4H-SiC (space group P63mc), Fe on Si's site, 4H polytype, charge +2, spin 1, on the hexagonal site of Si, about C3v symmetry, nucleus: C with 4 Si at 1.87 to 1.90 Å, 3.61 Å from the atom with the most spin, mean of 9 alike by HSE06 (remark: may be spin-contaminated) -> principal ¹³C hyperfine value (smallest in size) -0.12 MHz, principal ¹³C hyperfine value (middle in size) 0.20 MHz, principal ¹³C hyperfine value (largest in size) 1.82 MHz, core-polarization part of the isotropic ¹³C hyperfine coupling 0.17 MHz